First-principles data

* amorphous Si40C44H60 (SiC:H, [H] = 42 at.%), reaction Si-CH3 + H2S → Si-SH + CH4 of one molecule with one Si-CH3 bond, at one 1.89 Å bond picked for a low product, with the attacked Si bonded to 4 C, and the leaving C to 3 H and 1 Si at angles of 104°, 109° and 122° to the bond, with the molecule beside it, before it reacts: r²SCAN+rVV10 (remark: the glass is a bond-switching model) distance between the attacked Si and the leaving C 1.90 angstrom, d(Si–S) between the attacked atom and the S from the molecule 5.43 angstrom, d(S_molecule–H_transferred) 1.34 angstrom, distance between the leaving-group carbon and the transferring hydrogen 3.20 angstrom